First-principles data

crystal; space group; system; theory; remark; result
EuCo2Si2; I4/mmm; -1% biaxial strain in the (001) plane; LDA (VWN); doubtful; "density of electronic states g(E) within roughly 0.2 eV on either side of the Fermi level 0.879 states/eV per atom; spin polarisation near the Fermi level 44.09 %"
HfNi2Si2; I4/mmm; +1.2% biaxial strain in the (001) plane; PBE+SOC; -; density of electronic states g(E) within roughly 0.2 eV on either side of the Fermi level 0.510 states/eV per atom